{"formula": "Si4O5N2-covered Si(001)", "case": "O atom (bonded to 2 Si at 1.66 Å with an angle of 175°; 1.5 Å from the defect's centre; 2.6 Å into the amorphous Si4O5N2 from the interface) at an O vacancy with added F (charge -1; 2.1 Å into the amorphous Si4O5N2 from the interface) in a stack", "xc": "HSE06 ΔSCF", "remark": "atoms' shifts narrowly missed their lab check; one small model of the interface", "core-level shift (CLS) of O 1s from its mean binding energy inside the pristine (defect-free) amorphous Si4O5N2 [eV]": -0.26}
{"formula": "monoclinic hafnium oxide", "case": "Zr_Hf-N_i complex, charge +1, atom: O with 1 N at 1.46 Å, 2 Hf at 2.13 to 2.36 Å and 1 Zr at 2.23 Å, 1.5 Å from the defect", "xc": "PBEsol ΔSCF on r2SCAN geometries", "remark": "such values missed their lab check", "O 1s core-level shift relative to the same site in the perfect crystal [eV]": 2.36, "O 1s core-level binding energy shift relative to the average over O sites in the perfect crystal [eV]": 2.12}
{"formula": "hafnon (hafnium silicate)", "case": "La_Hf-Ti_Hf complex, charge -1, atom: O with 1 Si at 1.62 Å, 1 Ti at 2.03 Å and 1 La at 2.34 Å, 2.0 Å from the defect", "xc": "PBEsol ΔSCF on r2SCAN geometries", "remark": "such values missed their lab check", "O 1s core-electron binding energy shift (ΔCEBE) relative to the pristine lattice [eV]": -0.69}
{"formula": "clean h-La2O3(0001) surface", "case": "O atom (in OH; bonded to H, and to 3 La of the surface; donating an H bond to O) of reacted H2O2 (split into 2 × OH (on La)), coverage 0.83 per nm²", "xc": "HSE06 ΔSCF on r2SCAN+rVV10 geometries", "remark": "not checked against measurements; other products may be lower; a little less sure, as it converged slowly", "O 1s BE shift (ref. O bound to H and O in H2O2 gas) [eV]": -5.76}
{"formula": "(001)Si/SiO2 structure at 1.5% equibiaxial compressive strain", "case": "O atom (bonded to 2 Si at 1.60 to 1.62 Å with an angle of 146°; 3.3 Å from the defect's centre; 4.3 Å into the amorphous SiO2 from the other interface) at interstitial H (charge -1; 5.1 Å into the amorphous SiO2 from the interface) in a stack", "xc": "PBEsol ΔSCF on HSE06 geometries", "remark": "atoms' shifts narrowly missed their lab check; one small model of the interface", "O 1s core-level shift relative to the same atom in the defect-free structure [eV]": -0.80, "O 1s chemical shift due to initial-state effects, relative to the same atom in the defect-free system [eV]": -0.77, "O 1s chemical shift due to final-state effects, relative to the same atom in the defect-free system [eV]": -0.03}
{"formula": "amorphous HfO2 film on amorphous InGaZnO4", "case": "O atom (bonded to 2 Ga at 1.81 to 1.82 Å with an angle of 110°; 3.7 Å from the defect's centre; 4.4 Å into the amorphous InGaZnO4 from the interface) at a Ga vacancy with added 2 H (charge -1; 4.0 Å into the amorphous InGaZnO4 from the interface) in a stack", "xc": "r2SCAN ΔSCF on HSE06 geometries", "remark": "atoms' shifts narrowly missed their lab check; one small model of the interface; includes a wider rearrangement of the stack; the passivant doesn't stay bonded at the defect", "O 1s core-level shift relative to the same atom in the defect-free structure [eV]": -0.72}
{"formula": "Al2O3-covered Ge(001)", "case": "O atom (bonded to 1 Al at 1.86 Å and 2 Ge at 1.91 to 1.93 Å; 4.2 Å from the defect's centre; 0.6 Å into the amorphous Al2O3 from the interface) at a Ge dangling bond (backed by three Ge) with N in place of the Ge (charge -2; 1.2 Å into the Ge from the interface) in a stack", "xc": "PBEsol ΔSCF on HSE06 geometries", "remark": "atoms' shifts narrowly missed their lab check; one small model of the interface", "O 1s core-level shift relative to the same atom in the defect-free structure [eV]": -0.29, "O 1s chemical shift due to initial-state effects, relative to the same atom in the defect-free system [eV]": -0.30, "O 1s chemical shift due to final-state effects, relative to the same atom in the defect-free system [eV]": 0.01}